Simulation summary

GaIn2ScO6 [R3, rhombohedral] was studied in MACE-MPA-0+D3(BJ) (machine-learned potential), where its modulus of rigidity (Hill average) equals 69.85 GPa, its E_VRH equals 184.0 GPa, its elastic stiffness constant C11 equals 285.1 GPa, its elastic stiffness constant C12 equals 141.7 GPa, its elastic stiffness constant C13 equals 109.7 GPa and its elastic stiffness constant C33 equals 231.5 GPa.

Within SevenNet-l3i5 (machine-learned potential), Sn2BiKO6 [Amm2, orthorhombic] is found to have a modulus of rigidity (Hill average) of 66.81 GPa, an E_VRH of 167.8 GPa, a νH of 0.255, a longitudinal sound speed in the polycrystalline material of 5.458 km s⁻¹, a transverse acoustic velocity vT in polycrystalline form of 3.128 km s⁻¹ and a ΘD (elastic) of 427.8 K.

PbGe2 [P-3m1, trigonal] was studied in PET-OMAD-S (machine-learned potential), where its modulus of rigidity (Hill average) equals 20.16 GPa, its E_VRH equals 52.76 GPa, its elastic stiffness constant C11 equals 74.58 GPa, its elastic stiffness constant C12 equals 32.77 GPa, its elastic stiffness constant C13 equals 27.93 GPa and its elastic stiffness constant C33 equals 87.29 GPa.

Within PET-OMat-S (machine-learned potential), antiperovskite ZnFe3C is found to have a modulus of rigidity (Hill average) of 85.95 GPa, an E_VRH of 221.1 GPa, an elastic stiffness constant C11 of 363.4 GPa, an elastic stiffness constant C12 of 76.73 GPa, an elastic stiffness constant C44 of 60.23 GPa and a νH of 0.286.